r²SCAN+rVV10 gives C₁₆H₂₀CoO₁₀ (space group P1̄) an electric field gradient (EFG) Vzz at cobalt nuclei of -12.7 ×10²¹ V/m², an EFG asymmetry parameter η at the Co site of 0.36, a magnitude of e²qQ/h at the Co site of 129 MHz and a frequency of the uppermost Co NQR line of 27.2 MHz.

r²SCAN+rVV10 predicts that pyrite-type MnTe2 (space group Pa-3) has an avg. Bader vol. (Mn) of 14.0 Å³ and an avg. Bader vol. (Te) of 34.0 Å³.

DFT-r2SCAN gives HoFe2Si2 (space group I4/mmm) a mean interband ε″ (800–2500 nm) of 27.

DFT-r2SCAN gives Zr3Pt2AuZn3 (space group P-62m) a mean interband ε″ (800–2500 nm) of 33.